Crystal; Space group; Method; Shear modulus μ [GPa]; Tensile modulus [GPa]
zirconium tungstate; P-3m1; r²SCAN; 10; 27